DFT results

* Al$_{4}$BAs$_{3}$Sb$_{2}$ (space group #8): HSE06 electron effective mass m* 0.29 m₀
* SrLu2Se4 (space group Fd-3m): SOGGA electron effective mass m* 0.45 m₀
* NaAlP$_{2}$Se$_{6}$ (space group #5): LDA electron effective mass m* 0.26 m₀
* Ga4AlSb5 (space group I-4m2): TASK electron effective mass m* 0.06 m₀
* ordered Cs$_{0.75}$Rb$_{0.25}$Cl (space group #65): PBEsol electron effective mass m* 0.41 m₀
* NaCu2VSe4 (space group P-42m): r²SCAN (remark: doubtful) electron effective mass m* 2.70 m₀
* ordered Cs$_{3}$Au$_{2}$Br$_{0.5}$Cl$_{0.5}$ (space group #139): r²SCAN+D3(BJ) (remark: doubtful) electron effective mass m* 0.49 m₀
* defect chalcopyrite magnesium gallium selenide: r²SCAN electron effective mass m* 0.21 m₀
* Sn$_{2}$PbSiO$_{8}$ (space group #12): mBJ electron effective mass m* 0.30 m₀
* SbAsV2O8 (space group P2): LDA electron effective mass m* 1.22 m₀
* Ba2Ga4TeSe7 (space group Pm): r²SCAN electron effective mass m* 0.37 m₀
* NbRhSi (space group F-43m): MVS electron effective mass m* 0.21 m₀
* potassium nitrate-III: r²SCAN electron effective mass m* 2.73 m₀
* LiCuGa$_{2}$Se$_{4}$ (space group #121): r²SCAN electron effective mass m* 0.15 m₀
* RbLiTeI$_{6}$ (space group #149): HISS electron effective mass m* 1.85 m₀
* Sr3Ti2ZrO9 (space group P-3m1): r²SCAN+rVV10 electron effective mass m* 0.63 m₀
* Ba$_{2}$Mg$_{2}$O$_{2}$SeTe (space group #156): SOGGA electron effective mass m* 0.26 m₀
* Mg2Zn2TeS3 (space group Cm): PBEsol electron effective mass m* 0.19 m₀
* RbBrF$_{2}$ (space group #166): PBEsol+D3(BJ) electron effective mass m* 1.05 m₀
* ScInS$_{2}$ (space group #166): HSE06 electron effective mass m* 0.67 m₀
* HgInF$_{5}$ (space group #63): LDA electron effective mass m* 0.37 m₀
* ordered AgIn$_{0.5}$Ga$_{0.5}$Se$_{0.5}$Te$_{1.5}$ (space group #1): r²SCAN electron effective mass m* 0.07 m₀
* ordered AgIn$_{0.75}$Ga$_{0.25}$O$_{2}$ (space group #164): PBEsol electron effective mass m* 0.30 m₀
* LiCuAl$_{2}$Se$_{4}$ (space group #82): PBEsol electron effective mass m* 0.17 m₀